Calculated properties

1. neutral Si–N hydrolysis of Si(NHSiH$_{3}$)(NH$_{2}$)$_{2}$-NHSiH$_{3}$ (Si3N4 cluster model) in water, associative mechanism, in pure water, 3 extra water molecules treated explicitly: LC-ωPBE-D3(BJ)/SMD//B3LYP-D4 (remark: this method missed its lab check; in ωB97M-V/SMD it lies below a neighboring minimum, so is no barrier from that side) free energy of the H-transfer transition state TS3 relative to the isolated reactants at 25 °C 31.3 kJ mol⁻¹
2. wet step in which aqueous H$_{2}$PO$_{4}$⁻ breaks the Sn-O bond of Sn(CH$_{3}$)(OH)$_{2}$-OSn(OH)$_{2}$CH$_{3}$ (tin-oxo resist cluster model), 3 additional explicit water molecules, 1 M etchant, pathway in which the metal first binds the incoming group: r2SCAN-D4/SMD//B3LYP-D4 (remark: this method missed its lab check; no saddle was found, so a constrained structure stands in for it; includes the metal's uptake of water; the metal may hold too few waters; forms with a further bridge, which can be much lower, were left out) Gibbs energy of the third transition state relative to the separated reactants (Sn-O forms and Sn-O breaks, 25 °C) -29.7 kJ/mol
3. the aqueous cleavage of the Si-N bond of Si(NHSiH3)(NH2)2-NHSiH3 (a cluster model of silicon nitride) by H2PO4⁻, 3 further explicit waters, etchant at 1 mol/L, associative path: LC-ωPBE-D3(BJ)/SMD//B3LYP-D4 (remark: this method missed its lab check) relative Gibbs energy of TS3 (Si-N scission, 25 °C, separated reactants = 0) 1.1 kJ mol⁻¹, G(product complex) − G(separated reactants) at 25 °C -34.8 kJ mol⁻¹
4. reaction of SiF$_{3}$–OSiH$_{3}$ (model compound for SiO$_{2}$) with H$_{3}$PO$_{4}$ and the H$_{3}$O⁺ ion that cleaves the Si–O linkage in water, reactants plus 3 explicit H2O, preformed etchant complex conc. 1 M, associative mechanism: ωB97M-V/C-PCM//B3LYP-D4 (remark: this method missed its lab check; no saddle was found, so a constrained structure stands in for it) relative Gibbs energy of TS3 (Si-O scission, 25 °C, separated reactants = 0) 76.6 kJ mol⁻¹
5. the aqueous cleavage of the Si-As bond of SiF3-AsH2 (a cluster model of arsenic-doped silicon) by OH⁻, 3 further explicit waters, etchant at 1 mol/L, associative path: LC-ωPBE-D3(BJ)/SMD//B3LYP-D4 (remark: this method missed its lab check; in ωB97M-V/SMD it lies below a neighboring minimum, so is no barrier from that side) free energy of the H-transfer transition state TS3 relative to the isolated reactants at 25 °C -21.5 kJ mol⁻¹, relative Gibbs energy of TS4 (hydrogen transfer, 25 °C, separated reactants taken as zero) -14.9 kJ mol⁻¹
6. the aqueous cleavage of the Si-N bond of Si(NHSiH3)F2-NHSiH3 (a cluster model of silicon nitride) by HF2⁻, 3 further explicit waters, etchant at 1 mol/L, associative path: r2SCAN-D4/SMD//B3LYP-D4 (remark: this method missed its lab check) G$_{rel}$ of the 3rd TS (Si-O bond-forming step, T = 25 °C, zero at separated reactants) 18.4 kJ mol⁻¹, free energy of the adduct INT4 relative to the isolated reactants at 25 °C -3.1 kJ mol⁻¹, relative Gibbs free energy of transition state 4 at 25 °C (Si–N bond cleavage and H transfer, separated reactants = 0) -1.6 kJ mol⁻¹
7. Si–Si scission by HF(aq) in SiF$_{3}$-SiF$_{3}$ (Si cluster model), explicit solvation by 3 further H2O, 1 mol dm⁻³ etchant, by an associative mechanism: ωB97M-V/C-PCM//B3LYP-D4 (remark: this method missed its lab check; in ωB97M-V/SMD it lies below a neighboring minimum, so is no barrier from that side) third transition-state free energy at 25 °C for silicon–oxygen bond formation with hydrogen transfer, referenced to infinitely separated reactants 14.3 kJ mol⁻¹
8. reaction of Si(OSiH$_{3}$)(OH)$_{2}$–OSiH$_{3}$ (model compound for SiO$_{2}$) with H$_{3}$PO$_{4}$ and the H$_{3}$O⁺ ion that cleaves the Si–O linkage in water, reactants plus 3 explicit H2O, preformed etchant complex conc. 1 M, associative mechanism: r2SCAN-D4/SMD//B3LYP-D4 (remark: this method missed its lab check; in ωB97M-V/SMD it lies below a neighboring minimum, so is no barrier from that side) relative Gibbs energy of TS3 (Si-O scission, 25 °C, separated reactants = 0) 73.9 kJ mol⁻¹